DFT results

Ca2Pd6B in P4/mmm by DFT (r2SCAN) → electrons per atom (filled shells, Pd 4d) 9.4, band centre from the Fermi level (filled shells, Pd 4d) -2.84 eV, electrons per atom (filled shells, B 2p) 2.4, band centre from the Fermi level (filled shells, B 2p) -4.58 eV
YAu2Zn in Fm-3m by DFT (r2SCAN) → permittivity at 633 nm (ε1) -13, permittivity at 633 nm (ε2) 7.7
Ga4IrLa in Cmcm by DFT (r2SCAN) → colour CIELAB (L*) 81, colour CIELAB (a*) 2, colour CIELAB (b*) 2, colour CIELAB (C*) 2
KYZnCl6 in P-31c by r2SCAN+rVV10 → nearest neighbours (Zn–Cl) 2.47 Å, nearest neighbours (Y–Cl) 2.64 Å, nearest neighbours (K–Cl) 3.08 Å
AlBiIn2Se6 in C2/c by DFT (r2SCAN) → r2SCAN gap without the coupling 1.47 eV
Ti4Nb5In2 in C2/m by DFT (r2SCAN) (remark: metallic, and in good metals electrons carry most of the heat) → bulk over shear modulus 3.05, longitudinal sound speed 5.11 km/s, transverse sound speed 2.44 km/s, mean sound speed 2.74 km/s, Debye temperature 311 K, minimum lattice thermal conductivity 0.80 W/(m K)
NiRhSc4 in C2/c by DFT (r2SCAN) → resistivity times mean free path along worst axis 41.1 ×10⁻¹⁶ Ω m²
B3Li5Na4O9 in C2/c by DFT (r2SCAN) → shear modulus 29.7 GPa, Young's modulus 78.0 GPa, Poisson ratio 0.31, density 2.41 g/cm³, hydrostatic bulk modulus 68.3 GPa, universal anisotropy index 1.3 [measured: density 2.397 g/cm³ (single crystal, X-ray density, X-ray diffraction)]
Bi3Mg2Nb3O14 in R-3m by DFT (r2SCAN) → field gradient Vzz (Bi) 27.1 ×10²¹ V/m², field gradient's asymmetry (Bi) 0.93, quadrupole coupling size (Bi) 277 MHz, highest NQR line (Bi) 42.7 MHz, field gradient Vzz (Nb) -10.2 ×10²¹ V/m², field gradient's asymmetry (Nb) 0.89
B2La3N3Rh2 in I4/mmm by DFT (r2SCAN) → absorption of a small sphere in water (400 to 700 nm) 14 μm²/μm³, absorption of a small sphere in water (700 to 1350 nm) 9.6 μm²/μm³
CaMg2Zn6 in Immm by DFT (r2SCAN) → electrons per atom (filled shells, Zn 3d) 10, band centre from the Fermi level (filled shells, Zn 3d) -7.41 eV
Co5V in Cmmm by DFT (r2SCAN) → net magnetic moment 1.07 μB per atom